First-principles data

Calculations on Sn2Ge2Sb5 (#156) with r2SCAN+rVV10 yield a total magnetic moment per atom of 0.00 μ_B/atom.
Calculations on Nb12VO12 (Im-3m) with r2SCAN yield a cell volume per atom of 12.2 Å³ per atom.
Calculations on Ag4RuO5 (#2) with r2SCAN yield a cell volume per atom of 13.5 Å³ per atom.
Calculations on CsCr2OsO6 (P6322) with r2SCAN+U (remark: the magnetic order is undecided) yield a total magnetic moment per atom of 0.00 μ_B/atom.
Calculations on WFe4B2P (#140) (double counting: fixed, bands: pbesol, kelvin: 600) with PBEsol+DMFT at 600 K with a fixed double counting, paramagnetic yield a DMFT gap in the paramagnetic phase of 0.0 eV, a DMFT mass renormalization of 2.71, a linear specific-heat coefficient γ (DMFT, per f.u.) of 108.4 mJ/(mol K²), a DMFT long-time local moment along one axis in the paramagnetic state, maximum over sites of 0.95 μ_B and a largest unscreened (instantaneous) local moment along one axis within DMFT of 1.95 μ_B.
With r2SCAN+rVV10, we obtain for Sb2TeSe2 (#160) a G of 21 GPa and a modulus of elasticity in tension of 52 GPa.
Calculations on LiHg2GaS4 (I-4) with r2SCAN+rVV10 yield a density of 5.64 g/cm³, an E_hull (compound itself excluded from the hull) of 21 meV per atom and a cohesive energy Ec of 3.00 eV atom⁻¹.
Calculations on TaFe2As3 (Pmc21) with r2SCAN+rVV10 yield a largest atomic magnetic moment of 2.47 μ_B, a saturation magnetization of 0.00 T, an absolute value of the spin polarization at EF of 0.00 % and an energetic preference for ferromagnetism over the lowest-lying alternative ordering of -107.8 meV per magnetic atom.
Calculations on Zr4CoPd4Pb4 (#215) (double counting: fixed, bands: r2scan, kelvin: 600) with r2SCAN+DMFT at 600 K with a fixed double counting yield a magnetic-ion PDOS normalized to the total DOS at the poorer DMFT gap edge (0 when the gap is absent or determined by a wide band) of 0.00 %.
Calculations on YIrO4 (#29) with r2SCAN yield a total magnetic moment per atom of 0.00 μ_B/atom.
With r2SCAN, we obtain for CoPt4Be3 (#123) a G of 104 GPa and a modulus of elasticity in tension of 270 GPa.
Calculations on Ca3TiO4 (#166) with r2SCAN+U yield a spin-spiral energy gain over the lowest collinear state of 0.0 meV per magnetic atom, a spin-spiral rotation angle per unit length of 0 ° per nm and a departure from collinearity between the closest mutually rotated neighbouring moments in the spiral of 0.00 deg.
Calculations on Si2Te3 (#1) with rev-vdW-DF2 yield a density of 4.37 g/cm³ and an E_hull (compound itself excluded from the hull) of 12 meV per atom. As measured, Si2Te3 (P-31c) has a density of 4.39 g/cm³.
Calculations on ThC (#12) with derived from the RPA on the volume (on r2SCAN's orbitals) yield a thorium mass per unit volume (RPA) of 10.21 g/cm³.
With r2SCAN+rVV10, we obtain for 2H-WSeS a ΔHf of -0.76 eV atom⁻¹.
Calculations on Sc2VTe4 (#8) with derived from the RPA on the spins' coupling (on r2SCAN+U's orbitals) yield a RPA stabilization energy of the lowest antiferro- or ferrimagnetic order over FM of 11 meV per magnetic atom.
With r2SCAN, we obtain for gamma-Li3PO4 a ΔHf of -2.58 eV atom⁻¹. Experiment gives Li3PO4 (orthorhombic) a formation enthalpy of -2092 kJ/mol.
With r2SCAN, we obtain for Rh2Sb (#62) a density of 11.26 g/cm³, an E_hull (compound itself excluded from the hull) of 6 meV per atom, a cohesive energy Ec of 4.82 eV atom⁻¹ and a DOS at the Fermi level of 0.61 per eV per atom.
Calculations on Li2BiIO5 (#143) with r2SCAN yield a density of 5.53 g/cm³, an E_hull (compound itself excluded from the hull) of 178 meV per atom and a cohesive energy Ec of 3.48 eV atom⁻¹.
With r2SCAN, we obtain for full-Heusler Fe2HfSi a density of 10.55 g/cm³, an E_hull (compound itself excluded from the hull) of 181 meV per atom and a cohesive energy Ec of 5.44 eV atom⁻¹.
Calculations on ScAlP (#156) with r2SCAN+rVV10 yield a computed band gap of 0.00 eV.
Calculations on Ti3MoN5 (#38) with r2SCAN yield a total magnetic moment per atom of 0.00 μ_B/atom.
Calculations on TlCd5O(OH)6F5 (Pm) with r2SCAN+rVV10 yield a density of 5.97 g/cm³, an E_hull (compound itself excluded from the hull) of 26 meV per atom and a cohesive energy Ec of 3.54 eV atom⁻¹.
Calculations on CaYMnZrO6 (#9) with r2SCAN yield a density of 5.01 g/cm³, an E_hull (compound itself excluded from the hull) of 76 meV per atom and a cohesive energy Ec of 6.46 eV atom⁻¹.